Co2Ni9Pd in P4/mmm, #123
functional: r²SCAN + spin-orbit coupling
Pd orbital magnetic moment (spin quantization axis along c): 0.025 μB
Pd orbital moment for magnetization along the a axis: 0.023 μB

MoCrRhIr in Pmmm, #47
functional: r²SCAN + spin-orbit coupling
orbital moment μL of Mo for b-axis magnetisation: -0.006 μB
orbital moment μL of Ir for b-axis magnetisation: 0.028 μB
Mo orbital magnetic moment (spin quantization axis along c): -0.016 μB
Cr orbital magnetic moment (spin quantization axis along c): 0.002 μB

FeCu4Al5 in P4/mmm, #123
functional: r²SCAN + spin-orbit coupling
Fe orbital magnetic moment (spin quantization axis along c): 0.026 μB
Fe orbital moment for magnetization along the a axis: 0.027 μB

ThCo9Si2 in I41/amd
functional: r²SCAN + spin-orbit coupling
Th orbital magnetic moment (spin quantization axis along c): -0.026 μB
Th orbital moment for magnetization along the a axis: -0.025 μB

Na2MnF4 in Pbam, #55
functional: r²SCAN + spin-orbit coupling
Mn orbital magnetic moment (spin quantization axis along c): 0.002 μB
Mn orbital moment for magnetization along the a axis: 0.002 μB

Ra2TaMoO6 in Fm-3m
functional: r²SCAN + spin-orbit coupling
Ta orbital magnetic moment (spin quantization axis along c): -0.009 μB
Mo orbital magnetic moment (spin quantization axis along c): -0.067 μB
Ta orbital moment for magnetization along the a axis: -0.001 μB
Mo orbital moment for magnetization along the a axis: -0.065 μB

AgFeCr2O8 in P-3m1, #164
functional: r²SCAN + spin-orbit coupling
Fe orbital magnetic moment (spin quantization axis along c): 0.017 μB
Fe orbital moment for magnetization along the a axis: 0.012 μB

Zr6FeZn5 in Immm
functional: r²SCAN + spin-orbit coupling
orbital moment μL of Fe for b-axis magnetisation: 0.034 μB
Fe orbital magnetic moment (spin quantization axis along c): 0.035 μB

FeCo7 in P4/mmm, #123
functional: r²SCAN + spin-orbit coupling
Fe orbital magnetic moment (spin quantization axis along c): 0.052 μB
Fe orbital moment for magnetization along the a axis: 0.051 μB

CrNi3Pt in C2/m, #12
functional: r²SCAN + spin-orbit coupling
orbital magnetic moment of chromium with spins along [−0.07 0 1]: 0.043 μB
orbital magnetic moment of platinum with spins along [−0.07 0 1]: 0.032 μB
orbital moment μL of Cr for b-axis magnetisation: 0.014 μB
orbital moment μL of Pt for b-axis magnetisation: 0.046 μB

Ti3Mn2Ga3 in P-62m
functional: r²SCAN + spin-orbit coupling
Ti orbital magnetic moment (spin quantization axis along c): -0.011 μB
Mn orbital magnetic moment (spin quantization axis along c): 0.006 μB
Ti orbital moment for magnetization along the a axis: -0.012 μB
Mn orbital moment for magnetization along the a axis: 0.006 μB

FeAuZn in P4/nmm, #129
functional: r²SCAN + spin-orbit coupling
Fe orbital magnetic moment (spin quantization axis along c): 0.062 μB
Fe orbital moment for magnetization along the a axis: 0.040 μB

FeCoNi3 in Cmcm, #63
functional: r²SCAN + spin-orbit coupling
Fe orbital magnetic moment (spin quantization axis along c): 0.054 μB
Fe orbital moment for magnetization along the a axis: 0.053 μB

Sc4Co3Pd in P4/mmm
functional: r²SCAN + spin-orbit coupling
Sc orbital magnetic moment (spin quantization axis along c): -0.008 μB
Sc orbital moment for magnetization along the a axis: -0.008 μB

ScCrAs2 in R-3m
functional: r²SCAN + spin-orbit coupling
Cr orbital magnetic moment (spin quantization axis along c): 0.001 μB
As orbital magnetic moment (spin quantization axis along c): 0.002 μB
Sc orbital moment for magnetization along the a axis: -0.005 μB
Cr orbital moment for magnetization along the a axis: -0.004 μB
As orbital moment for magnetization along the a axis: 0.002 μB

TaCoPd in Cmcm
functional: r²SCAN + spin-orbit coupling
Ta orbital magnetic moment (spin quantization axis along c): -0.018 μB